First-principles data

Task: estimate the B2GP-PLYP-D3(BJ)//ωB97X-D3(BJ) result for gaseous NbO2 (name: niobium dioxide) (remark: this method's mean absolute error is over its lab check's limit).
Answer: adiabatic electron affinity (AEA) 1.57 eV

Task: estimate the harmonic transition-state theory on rev-vdW-DF2 result for Si3H8* → SiH3SiH2* + SiH3* on NiSi2(111) with Si termination and a CO precoverage of 7.8 per nm² (periodic surface cell of 1.15 square nanometres) (remark: this method missed its lab check on clean surfaces' barriers; the surface itself rearranges; the layer rearranges into a lower form than its reference; an adsorbed state may be short-lived; the layer has a lower arrangement that the search missed; counts from the reactant's rearranged layer; the top may be too high, as its layer is in a higher form than the reactant's; the layer is metastable; only an estimate, as no saddle converged).
Answer: log10 kf(200 °C) in s⁻¹ -4.2, log10 kf(300 °C) in s⁻¹ -1.5 and log10 kf(400 °C) in s⁻¹ 0.5

Task: estimate the r2SCAN+rVV10//rev-vdW-DF2 result for Hf(NH)Cl2(a) → Hf(NH)Cl(a) + Cl(a) on HfN(100)-Hf/N (remark: the same calculation in rev-vdW-DF2 missed its lab check).
Answer: Ea from the adsorbed reactant 0.58 eV

Q: What does PBEsol on r2SCAN+rVV10 geometries give for an unsupported (111) nanosheet comprising 6 cationic layers of orthorhombic Pca21-HfO2 (polar c axis, 1×2 cell, 2 OH⁻ on the P+ face, 2 H⁺ on the P− face and 1 Si_Hf per 90 Å², Si in the P− surface cation layer) (remark: not checked against measurements)?
A: The solution energy with α-cristobalite consumed and monoclinic HfO2 released is 0.796 eV per Si.